Relaxed structures from a DFT study of these cases:
- a 2-atom Mg cluster on Mo(110)
- a single Mg adatom on Mo(110)
- a 3-atom Mg cluster on Mo(110)
- a 4-atom Mg cluster on Mo(110)
- a 5-atom Mg cluster on Mo(110)
- a 6-atom Mg cluster on Mo(110)

They can include metastable forms and reference structures, such as a clean host or a free molecule. Learned potentials proposed many of the starting structures, and made any amorphous part.

A slab (Mg6Mo96), relaxed in PBEsol with the first 48 atoms held:
102
Lattice="10.8412 -7.6659 0 7.2275 10.2212 0 0 0 25.0901" pbc="T T F"
Mo 7.227 -5.111 1.991
Mo 9.938 -5.111 1.991
Mo 3.614 -2.555 1.991
Mo 6.324 -2.555 1.991
Mo 9.034 -2.555 1.991
Mo 11.745 -2.555 1.991
Mo 0 0 1.991
Mo 2.71 0 1.991
Mo 5.42 0 1.991
Mo 8.13 0 1.991
Mo 10.841 0 1.991
Mo 13.552 0 1.991
Mo 1.807 2.555 1.991
Mo 4.517 2.555 1.991
Mo 7.227 2.555 1.991
Mo 9.937 2.555 1.991
Mo 12.649 2.555 1.991
Mo 15.359 2.555 1.991
Mo 3.614 5.111 1.991
Mo 6.324 5.111 1.991
Mo 9.035 5.111 1.991
Mo 11.745 5.111 1.991
Mo 5.42 7.666 1.991
Mo 8.13 7.666 1.991
Mo 9.034 -6.388 4.205
Mo 5.42 -3.833 4.205
Mo 8.13 -3.833 4.205
Mo 10.841 -3.833 4.205
Mo 1.807 -1.277 4.205
Mo 4.517 -1.277 4.205
Mo 7.227 -1.278 4.205
Mo 9.938 -1.278 4.205
Mo 12.649 -1.277 4.205
Mo 0.903 1.277 4.205
Mo 3.614 1.277 4.205
Mo 6.324 1.277 4.205
Mo 9.034 1.277 4.205
Mo 11.745 1.277 4.205
Mo 14.455 1.277 4.205
Mo 2.71 3.833 4.205
Mo 5.42 3.833 4.205
Mo 8.13 3.833 4.205
Mo 10.841 3.833 4.205
Mo 13.552 3.833 4.205
Mo 4.517 6.388 4.205
Mo 7.227 6.388 4.205
Mo 9.938 6.388 4.205
Mo 6.324 8.944 4.205
Mo 10.837 -7.663 6.42
Mo 7.224 -5.108 6.412
Mo 9.935 -5.109 6.409
Mo 3.619 -2.559 6.415
Mo 6.321 -2.555 6.419
Mo 9.037 -2.553 6.425
Mo 11.743 -2.548 6.416
Mo 2.715 -0.002 6.416
Mo 5.419 -0.002 6.423
Mo 8.129 -0.004 6.422
Mo 10.841 0 6.424
Mo 13.544 -0.001 6.416
Mo 1.806 2.553 6.409
Mo 4.523 2.552 6.421
Mo 7.228 2.555 6.417
Mo 9.94 2.558 6.422
Mo 12.645 2.552 6.424
Mo 15.356 2.557 6.408
Mo 3.614 5.111 6.394
Mo 6.33 5.107 6.421
Mo 9.035 5.113 6.423
Mo 11.743 5.113 6.418
Mo 5.423 7.668 6.409
Mo 8.134 7.662 6.417
Mo 1.84 -1.3 8.535
Mo 7.229 -1.276 8.549
Mo 6.322 1.28 8.545
Mo 9.038 1.275 8.545
Mo 8.127 3.834 8.545
Mo 10.839 3.831 8.549
Mo 2.746 3.866 8.52
Mo 4.5 6.345 8.522
Mo 9.936 6.389 8.55
Mo 5.427 -3.837 8.551
Mo 8.121 -3.813 8.557
Mo 10.871 -3.792 8.576
Mo 4.517 -1.276 8.55
Mo 9.927 -1.27 8.564
Mo 12.639 -1.272 8.56
Mo 14.425 1.236 8.574
Mo 0.907 1.285 8.583
Mo 3.62 1.272 8.582
Mo 11.732 1.286 8.564
Mo 5.438 3.82 8.573
Mo 13.524 3.838 8.552
Mo 16.261 3.831 8.562
Mo 7.233 6.386 8.584
Mo 6.32 8.94 8.584
Mg 1.918 2.58 10.848
Mg 9.665 -4.901 10.883
Mg 0.34 -0.236 10.884
Mg 15.022 2.752 10.878
Mg 5.419 7.578 10.854
Mg 16.919 3.275 13.213
